Crystal; Symmetry; Theory; Magnetic moment [μB per atom]
ordered MgSe0.2S0.8; I4/mmm; r²SCANh; 0.0